{"compound": "bcc W", "measured": "bulk modulus 324 GPa", "method": "PBEsol", "bulk modulus [GPa]": 326}